Simulation summary

Within PBE0-D3(BJ), the gas-phase reaction Pt(Me-amd)2 + H2O → Pt(OH)(Me-amd) + HMe-amd (Me-amd: N,N'-dimethylacetamidinato) (remark: not checked against measurements) is found to have an entropy of reaction, ΔS_rxn (T = 298 K, P = 1 bar) of 50 J/(mol K). Within ωB97X-D3(BJ), the gas-phase oxidative addition CoH(PF3)3 + CH4 → CoH2(CH3)(PF3)3 (remark: the path may end in a higher isomer of the product) is found to have a 298 K reaction entropy at 1 bar of -158.9 J/(mol K) and a zero-point energy difference (products minus reactants) of 3.4 kJ mol⁻¹. the gas-phase reaction W(NH₂)Cl₅ + NH₃ → W(NH₂)₂Cl₄ + HCl was studied in ωB97X-D3(BJ), where its 298 K reaction entropy at 1 bar equals -16.2 J/(mol K) and its zero-point energy difference (products minus reactants) equals -4.8 kJ mol⁻¹. Within ωB97X-D3(BJ), the gas-phase ligand exchange Al(CH3)2Cl + Si(CH3)3(N(CH3)2) → Al(N(CH3)2)(CH3)Cl + Si(CH3)4 is found to have a 298 K reaction entropy at 1 bar of -30.2 J/(mol K) and a zero-point energy difference (products minus reactants) of 4.1 kJ mol⁻¹. Within ωB97X-D3(BJ), the gas-phase reaction WBr₂F₃ + HF → WBrF₄ + HBr is found to have a 298 K reaction entropy at 1 bar of 1.1 J/(mol K) and a zero-point energy difference (products minus reactants) of -5.1 kJ mol⁻¹. Within ωB97X-D3(BJ), the gas-phase exchange reaction between SiHCl₃ and Si(CH₃)₃N(CH₃)₂ to form SiCl₃N(CH₃)₂ + SiH(CH₃)₃ is found to have a 298 K reaction entropy at 1 bar of 0.2 J/(mol K) and a zero-point energy difference (products minus reactants) of 0.4 kJ mol⁻¹. the gas-phase abstraction HfI4 + GeH3 → HfI3 + GeH3I was studied in ωB97X-D3(BJ), where its 298 K reaction entropy at 1 bar equals 23.4 J/(mol K) and its zero-point energy difference (products minus reactants) equals 7.7 kJ mol⁻¹. Within ωB97X-D3(BJ), the gas-phase ligand exchange Pt(MeCp)(CH3)3 + Si2H6 → PtH(MeCp)(CH3)2 + CH3SiH2SiH3 is found to have a 298 K reaction entropy at 1 bar of 21.8 J/(mol K). the homogeneous gas reaction in which Ta(CH₃O)₅ and Al(CH₃)₃ swap ligands to yield Ta(CH₃O)₄(CH₃) and Al(CH₃O)(CH₃)₂ was studied in ωB97X-D3(BJ), where its 298 K reaction entropy at 1 bar equals 8.0 J/(mol K) and its zero-point energy difference (products minus reactants) equals 1.8 kJ mol⁻¹. Within ωB97X-D3(BJ), gas-phase PH₃ activation by Ru(dmbd)(CO)₂ to form the oxidative addition product RuH(dmbd)(PH₂)(CO)₂ (dmbd: 2,3-dimethylbutadiene) (remark: a species has a lower, rearranged form) is found to have a 298 K reaction entropy at 1 bar of -162.7 J/(mol K) and a zero-point energy difference (products minus reactants) of 9.4 kJ mol⁻¹. Within ωB97X-D3(BJ), the gas-phase abstraction Ru(cod)(CO)3 + OH → Ru(cyclo[CH2CH2CHCHCH2CHCHCH])(CO)3 + H2O (cod: 1,5-cyclooctadiene) is found to have a 298 K reaction entropy at 1 bar of 14.2 J/(mol K) and a zero-point energy difference (products minus reactants) of -2.9 kJ mol⁻¹. the gas-phase protolysis Mo(NH2)F5 + NH3 → Mo(NH2)2F4 + HF was studied in ωB97X-D3(BJ), where its 298 K reaction entropy at 1 bar equals -13.1 J/(mol K) and its zero-point energy difference (products minus reactants) equals -1.4 kJ mol⁻¹. the gas-phase reaction SnCl₄ + HBr → SnBrCl₃ + HCl was studied in ωB97X-D3(BJ), where its 298 K reaction entropy at 1 bar equals 9.4 J/(mol K) and its zero-point energy difference (products minus reactants) equals 0.7 kJ mol⁻¹. the gas-phase reaction RuCl₄ + HI → RuCl₃I + HCl was studied in ωB97X-D3(BJ) (remark: a ground state's spin is unsure), where its 298 K reaction entropy at 1 bar equals 6.3 J/(mol K) and its zero-point energy difference (products minus reactants) equals 2.3 kJ mol⁻¹. Within ωB97X-D3(BJ), the gas-phase oxidative addition Ir(C₂H₄)(acac) + CH₄ → IrH(C₂H₄)(acac)(CH₃) (acac: acetylacetonate) is found to have a 298 K reaction entropy at 1 bar of -131.7 J/(mol K) and a zero-point energy difference (products minus reactants) of 3.7 kJ mol⁻¹. the gas-phase reaction Sn(CH₃)₂I₂ + HI → Sn(CH₃)I₃ + CH₄ was studied in ωB97X-D3(BJ), where its 298 K reaction entropy at 1 bar equals -19.3 J/(mol K) and its zero-point energy difference (products minus reactants) equals 9.7 kJ mol⁻¹. the gas-phase reaction HfH₃(CH₃O) + H₂ → HfH₄ + CH₃OH was studied in ωB97X-D3(BJ), where its 298 K reaction entropy at 1 bar equals 19.1 J/(mol K) and its zero-point energy difference (products minus reactants) equals 13.0 kJ mol⁻¹. Within ωB97X-D3(BJ), the gas-phase oxidative addition of SiH₂Cl₂ to CoH(PF₃)₃ to form CoH₂(SiHCl₂)(PF₃)₃ is found to have a 298 K reaction entropy at 1 bar of -193.9 J/(mol K) and a zero-point energy difference (products minus reactants) of 7.0 kJ mol⁻¹. Within ωB97X-D3(BJ), the gas-phase reaction Ta(OH)₂I₃ + H₂O → Ta(OH)₃I₂ + HI is found to have a 298 K reaction entropy at 1 bar of 10.0 J/(mol K) and a zero-point energy difference (products minus reactants) of -7.9 kJ mol⁻¹. the gas-phase insertion Si(CH3)3(N(CH3)2) + SiHCl → CH3N(CH3)Si(CH3)2SiHClCH3 was studied in ωB97X-D3(BJ), where its 298 K reaction entropy at 1 bar equals -168.7 J/(mol K) and its zero-point energy difference (products minus reactants) equals 11.1 kJ mol⁻¹. the addition MoO₂(acac)2(g) + N₂H₄(g) → MoO(NH₂NH)(acac)2(OH)(g) (acac: acetylacetonate) was studied in ωB97X-D3(BJ), where its 298 K reaction entropy at 1 bar equals -179.7 J/(mol K) and its zero-point energy difference (products minus reactants) equals 6.2 kJ mol⁻¹. Within ωB97X-D3(BJ), the addition reaction WOF₄ + HCOOH → W(HCOO)(OH)F₄ in the gas phase (remark: a species has a lower isomer) is found to have a 298 K reaction entropy at 1 bar of -137.8 J/(mol K) and a zero-point energy difference (products minus reactants) of -3.2 kJ mol⁻¹. the gas-phase protolysis Mo((CH3)3CN)2(N(CH3)2)2 + H2O2 → Mo((CH3)3CN)2(N(CH3)2)(OOH) + HN(CH3)2 was studied in ωB97X-D3(BJ), where its 298 K reaction entropy at 1 bar equals -4.0 J/(mol K) and its zero-point energy difference (products minus reactants) equals 5.4 kJ mol⁻¹. Within ωB97X-D3(BJ), gas-phase abstraction from Pt(CH₃)₂(CO)₂ by atomic chlorine to form Pt(CH₂)(CH₃)(CO)₂ and HCl is found to have a 298 K reaction entropy at 1 bar of 20.9 J/(mol K) and a zero-point energy difference (products minus reactants) of -16.4 kJ mol⁻¹.